DFT results

Compound & Symmetry & lab value & Functional & Result \\
\hline
Sr2CaSbO6 & P2_1/c, No. 14 & - & r²SCAN, from the Fermi surface & mean intraband plasma frequency 0.62 eV \\
CNAS (Ca3Al3NbSi2O14) & - & - & r2SCAN meta-GGA & κ_lat along the highest-conductivity axis (T = 300 K, r²SCAN) 2.10 W m⁻¹ K⁻¹ \\
CdAlAsSe & Pmm2 & - & r²SCAN+rVV10 & volume per atom 25.3 Å³ per atom \\
LuCu4In & P6_3mc, No. 186 & - & r²SCAN, from the Fermi surface & mean intraband plasma frequency 2.35 eV \\
Y3Th & P6_3/mmc, No. 194 & - & r2SCAN meta-GGA & hyperbolic bandwidth 0.00 eV; chroma 1; lightness L* 82; color coordinate a* -1; b* (yellowness/blueness) -1; lowest plasma energy ħω_p over all polarisations 2.58 eV \\
TlMnF3 & Pm-3m & - & HSE06 hybrid DFT & calculated lowest direct bandgap 4.44 eV; bandgap calculated with spin–orbit coupling (SOC) 4.16 eV \\
Li3V5O10 & P-1, No. 2 & - & r²SCAN+U & net spin moment 0.00 μB/atom \\
ZrTi2 & P6/mmm & - & r2SCAN meta-GGA & net spin moment 0.00 μB/atom \\
Mg3TeSe2 & Cc & - & DD-RSH-CAM with spin-orbit coupling & calculated band gap 3.89 eV \\
HgP & R-3m, No. 166 & - & r²SCANh & calculated band gap 0.65 eV \\
Ba2HfO4 & I4/mmm, No. 139 & - & Boltzmann equation in the hybrid HSE06 & κC/(κP + κC) at room temperature (phonon BTE, HSE06) 7.80 %; κph anisotropy ratio (max/min, 300 K, HSE06-BTE) 1.35; LTC in the most thermally resistive direction at room temperature from the phonon Boltzmann equation at the HSE06 level 3.05 W m⁻¹ K⁻¹; average fractional linewidth Γ/ω at room temperature from the HSE06 phonon BTE 3.71 %; directionally averaged HSE06 κL at room temperature 3.8 W m⁻¹ K⁻¹ \\
Sr2Bi4Ti5O18 & P1 & - & r²SCAN, static, by perturbation theory & maximum static SHG coefficient for parallel polarizations 15.96 pm/V; powder average of the second-order non-linear coefficient d at zero frequency 8.23 pm/V \\
Ca3Al2Ge2 & Immm, No. 71 & - & G0W0 from r²SCAN & G0W0/r2SCAN relative band narrowing at EF -11 %; G0W0 occupied bandwidth (r2SCAN starting point) 6.64 eV; G_0W_0(r²SCAN) QP spectral weight Z at the Fermi energy 0.682 \\
In4SbS8 & F-43m, No. 216 & - & r²SCAN+rVV10 & net spin moment 0.00 μB/atom \\
Cu2CdSiSe4 & Pmn21 & - & r2SCAN meta-GGA & net spin moment 0.00 μB/atom \\
CaSnO3 (calcium tin oxide) & Pnma, No. 62 & thermal conductivity = 0.0302 W/(cm K) (317.9 K, specimen density 5.08 g/cm3, 0.57% water absorption, second run) & r2SCAN meta-GGA & phononic thermal conductivity κph parallel to the crystallographic a axis at room temperature from the BTE at the r2SCAN level 6.55 W m⁻¹ K⁻¹; κph(300 K) parallel to b from the Peierls–Boltzmann equation at the r²SCAN level 7.07 W m⁻¹ K⁻¹; phonon thermal conductivity along the c axis at room temperature from r2SCAN Boltzmann transport calculations 6.87 W m⁻¹ K⁻¹; phonon mean free path at 50% cumulative lattice thermal conductivity at room temperature (BTE, r2SCAN) 36.8 nm; directionally averaged lattice thermal conductivity κl at room temperature for a monoisotopic composition (Peierls–Boltzmann equation, r2SCAN) 6.90 W m⁻¹ K⁻¹; 4ph scattering rate Γ_4ph normalised by the total rate for heat-carrying modes at room temperature (BTE with r2SCAN force constants) 13.2 % \\